Task: estimate the RPBE result for LaYLu$_2$O$_6$ (No. 6) (remark: doubtful: it includes the strain energy of another functional's geometry).
Answer: heat of formation -3.2 eV/atom

Experimentally, Si3N4 (β, P63) has a formation enthalpy of -827.8 kJ/mol.
Q: What does PBE+D3 give for willemite-II Si$_3$N$_4$ (remark: doubtful: it includes the strain energy of another functional's geometry)?
A: The heat of formation is -1.0 eV/atom.

Q: What does r2SCAN give for MnCd (No. 221) (remark: not the ground state)?
A: The heat of formation is 0.1 eV/atom.

Task: estimate the PBEsol result for CoNi$_3$Si$_8$ (No. 123).
Answer: heat of formation -0.5 eV/atom

Task: estimate the LAK result for WMo$_3$STe$_7$ (No. 6) (remark: doubtful: it includes the strain energy of another functional's geometry).
Answer: heat of formation -0.2 eV/atom

Q: What does r2SCAN give for CoPt$_2$Ni (No. 65) (remark: not the ground state; doubtful: it includes the strain energy of another functional's geometry)?
A: The heat of formation is -0.1 eV/atom.

Q: What does PBEsol give for Ta$_2$IrAl (No. 47)?
A: The heat of formation is -0.4 eV/atom.

Q: What does PET-MAD-S 1.6 (machine-learned potential) give for SrMgF$_4$ (No. 166)?
A: The heat of formation is -3.9 eV/atom.

Q: What does LDA give for Na$_2$TaNbO$_6$ (No. 148) (remark: doubtful: it includes the strain energy of another functional's geometry)?
A: The heat of formation is -2.9 eV/atom.

Task: estimate the PBE+D3(BJ) result for Mo3ReS4Se4 (P-6m2).
Answer: heat of formation -0.7 eV/atom

Q: What does SevenNet-l3i5 (machine-learned potential) give for CoCu2Ni (Cm)?
A: The heat of formation is 0.1 eV/atom.

Task: estimate the PBE result for BaCdPF (No. 129) (remark: doubtful: it includes the strain energy of another functional's geometry).
Answer: heat of formation -2.0 eV/atom

Q: What does LDA give for Mo$_3$WS$_6$Se$_2$ (No. 156) (remark: doubtful: it includes the strain energy of another functional's geometry)?
A: The heat of formation is -1.0 eV/atom.

Task: estimate the PBEsol result for Fe$_3$PtNi$_8$ (No. 47).
Answer: heat of formation -0.1 eV/atom

Task: estimate the PBE result for TiCr$_4$Re$_{24}$ (No. 217).
Answer: heat of formation 0.0 eV/atom

Q: What does MACE-MPA-0 (machine-learned potential) give for SrPbSe$_2$ (No. 166)?
A: The heat of formation is -1.3 eV/atom.

Task: estimate the SevenNet-0 (machine-learned potential) result for Zr$_6$Al$_2$CO (No. 12).
Answer: heat of formation -0.9 eV/atom

Task: estimate the LDA result for InB$_2$P$_3$ (No. 63).
Answer: heat of formation 0.3 eV/atom

Q: What does RPBE give for Ba$_2$ZrPbO$_6$ (No. 123) (remark: doubtful: it includes the strain energy of another functional's geometry)?
A: The heat of formation is -2.3 eV/atom.

Task: estimate the PBEsol result for ZrSi$_2$N$_4$ (No. 122) (remark: doubtful: it includes the strain energy of another functional's geometry).
Answer: heat of formation -1.2 eV/atom

Experiment gives BaCO3 (Pnma) a formation enthalpy of -1218.8 kJ/mol (298 K).
Task: estimate the LDA result for BaCO$_3$ (No. 194).
Answer: heat of formation -2.5 eV/atom

Task: estimate the PET-OMAD-S (machine-learned potential) result for Ta2CP (P63/mmc).
Answer: heat of formation -0.8 eV/atom

Task: estimate the PET-MAD-S 1.6 (machine-learned potential) result for Li$_2$MgSn (No. 194).
Answer: heat of formation -0.4 eV/atom

Task: estimate the MACE-MPA-0 (machine-learned potential) result for Hg6S5Se (P-3m1).
Answer: heat of formation 0.0 eV/atom